{"formula": "ordered Ge₀.₁Si₀.₉", "sg": "R3m", "xc": "GFN1-xTB (tight binding)", "cell volume per atom [Å³/atom]": 22.2}